First-principles data

## FeNiMn2O6 (iron nickel manganese oxide) (R3), using the FeNiTi2O6 cell parameters
hybrid DFT (HSE06) results
maximum site-projected spin moment: 3.694 Bohr magnetons